First-principles data

formula & symmetry & case & theory & remark & result & observed \\
\hline
Al6 Au1 Ge4 La2 & R-3m & - & DFT (PBEsol) & - & electronic density of states near the Fermi level (within about 0.4 eV) 0.298 states/eV per atom; G_VRH 44.88 GPa; modulus of elasticity (Hill average) 114.0 GPa; stiffness matrix element C11 146.4 GPa; stiffness matrix element C12 46.02 GPa; stiffness matrix element C13 54.36 GPa & - \\
Au1 Cu1 Sn2 & P-3m1 & v_Au× (next to 2 Au and 6 Sn), periodic cell with 36 atoms & DFT (PBEsol) & - & electronic density of states near the Fermi level (within about 0.4 eV) 0.354 states/eV per atom & - \\
beta1-Cu₃Al & Fm-3m & Ag_Cu (next to 8 Cu), 1-in-24 replacement & r2SCAN meta-GGA & - & unit-cell edge length a 5.814 angstrom; mean dopant–neighbour distance over the 8 closest atoms 2.591 angstrom; relative change in volume per atom 1.666 % & - \\
BaVAs2O8 & C2/m & (100) surface, 12.3 Å film & DFT (PBEsol) & - & surface energy 0.46 J/m² & - \\
Ag2 Mn1 S4 Si1 & I-42m & - & DFT (PBEsol) & - & stiffness matrix element C33 92.19 GPa; stiffness matrix element C44 20.96 GPa; maximum zone-centre phonon frequency ω_max of the modelled cell 483.1 cm-1; largest atomic spin magnetic moment 4.124 μ_B; ν_VRH 0.385; longitudinal wave speed cL in a polycrystal 4.669 km s⁻¹ & - \\
Th7Te12 & P-6 & neutral Te interstitial, 38-atom cell & HSE06 hybrid DFT & - & electronic density of states near the Fermi level (within about 0.4 eV) 0.205 states/eV per atom & - \\
Ag1 Cu2 & P3₁12 & (0001) slab, 13.0 Å thick & DFT (PBEsol) & - & surface energy 1.29 J/m² & - \\
rhombohedral Al₄C₃ & - & Ge_C (5-fold site), 1-in-27 replacement & HSE06 hybrid DFT & - & calculated largest energy gap near the Fermi level 1.203 eV; calculated E_gap (HOMO-LUMO) 1.203 eV & undoped Al4C3 (R-3m): band gap 3.0 eV (approximate value) \\
Al11 Ti4 Zn1 & P4mm & vanadium atom occupying a Ti lattice site (site 1 of 4), 12.5% V-doped & HISS & - & electronic density of states near the Fermi level (within about 0.4 eV) 0.249 states/eV per atom & - \\
Mg2Rh2Zn & P4/mbm & (101) surface, 13.2 Å film & r2SCAN meta-GGA & doubtful & electronic density of states near the Fermi level (within about 0.2 eV) 0.499 states/eV per atom & - \\
Al1 As3 In4 P2 & Cm & (010) slab, 8.4 Å thick & HISS & - & calculated direct gap Eg,dir 2.116 eV & - \\
Ir1 La2 Pd1 & Fm-3m & (110) slab, 7.6 Å thick & HSE06 hybrid DFT & doubtful & electronic density of states near the Fermi level (within about 0.2 eV) 0.543 states/eV per atom & - \\
W2Au10Zn3Pd & Amm2 & - & MACE-MPA-0 (machine-learned potential) & - & bulk modulus K 134 GPa & - \\
CuZn2GaSe4 & R3m & neutral Se vacancy (next to 1 Ga and 3 Zn), 32-atom cell, from the pure elements & DFT-LDA & doubtful: it includes the strain energy of another functional's geometry & defect formation energy 2.69 eV & - \\
Ag1 Ba2 N1 Rh1 & P4/mmm & - & r2SCAN meta-GGA & - & electronic density of states near the Fermi level (within about 0.4 eV) 0.389 states/eV per atom & - \\
I3 Y2 & C2/m & v_Y× (9-fold site), periodic cell with 30 atoms & r²SCAN+D3(BJ) & doubtful & total spin moment per cell 3 μ_B & - \\
Fe1 S6 Ta3 & P6₃22 & Ru_Fe, 1-in-4 replacement & optPBE-vdW & - & electronic density of states near the Fermi level (within about 0.4 eV) 0.336 states/eV per atom; spin polarisation in the vicinity of the Fermi level 0.06 %; total spin moment per cell 1.532 μ_B; largest atomic spin magnetic moment 0.397 μ_B & - \\
Mo4 W5 & I4/mmm & (101) slab, 11.9 Å thick & HSEsol & - & calculated band gap 0.00 eV & - \\
InGaSSe2 & R3m & - & vdW-DF2 & - & bulk modulus K 27 GPa & - \\
V15Al & Pm-3m & neutral V vacancy (site 3 of 4), 32-atom cell & DFT-LDA & - & electronic density of states near the Fermi level (within about 0.4 eV) 1.412 states/eV per atom & - \\
Fe7 Ni3 & - & (100)-oriented slab, slab thickness ca. 13 Å, Miller indices {110} in the underlying cubic lattice, Mn substitution at the outermost Fe positions & r2SCAN meta-GGA & - & electronic density of states near the Fermi level (within about 0.2 eV) 0.691 states/eV per atom; spin polarisation in the vicinity of the Fermi level -58.44 %; largest atomic spin magnetic moment 4.087 μ_B & - \\
Al1 La1 Zn1 & Pnma & v_Al×, vs. pure elements, 24 atoms/cell & DFT (PBEsol) & - & defect formation energy 1.83 eV & - \\
Ga2 Se1 Te1 & Pnma & nanosheet, N = 2 layers & HISS+SOC & - & conduction band minimum below the vacuum level 3.68 eV & - \\
Ag1 Al2 Ti1 & P4mm & (110) slab, 8.4 Å thick & r²SCAN+SOC & - & electronic density of states near the Fermi level (within about 0.2 eV) 0.595 states/eV per atom & - \\
Ge2 Ir1 Mg1 Sr1 & I-4m2 & Sb_Ge, 1-in-10 replacement & DFT (PBEsol) & - & substitutional energy -0.07 eV & - \\
Cs1 F6 Li1 Ti1 & P312 & (11-20) slab, 5.3 Å thick & MS-B86bl & - & ionisation energy 8.62 eV & - \\
TaZnAl2 & P4/mmm & neutral Ta-on-Zn antisite, 32-atom cell & DFT (PBEsol) & - & electronic density of states near the Fermi level (within about 0.4 eV) 0.415 states/eV per atom & - \\
Au4AgSn & C2/m & - & SevenNet-0 (machine-learned potential) & without LO-TO splitting & maximum zone-center phonon frequency (no LO-TO splitting) 125 cm-1 & - \\
Sc1 Sn1 Zn1 & Pnma & (010) slab, 6.4 Å thick & DFT (PBEsol) & - & surface energy 1.12 J/m² & - \\
Ag8 Sc1 & I4/mmm & - & r²SCAN+SOC & - & electronic density of states near the Fermi level (within about 0.4 eV) 0.472 states/eV per atom & - \\
Ge1 Ir1 Ti1 & P-6m2 & Sb_Ge, 1-in-12 replacement & DFT-LDA & - & electronic density of states near the Fermi level (within about 0.4 eV) 0.643 states/eV per atom & - \\
Cd4 Mg1 S5 & I-4m2 & - & WC & - & calculated largest energy gap near the Fermi level 1.332 eV; calculated E_gap (HOMO-LUMO) 1.332 eV & - \\